Computed values

rev-vdW-DF2 run on InGaS2 (R3m), sheet, 2 layers finished: m_h* (harmonic average over directions) = 3.623 m₀
PBEsol run on Pb4Al2TaNbO12 (I4/mmm) finished: m_h* (harmonic average over directions) = 0.451 m₀, mixing energy relative to Pb2AlTaO6 and Pb2AlNbO6 in the P4/mmm structure = 0.128 meV per atom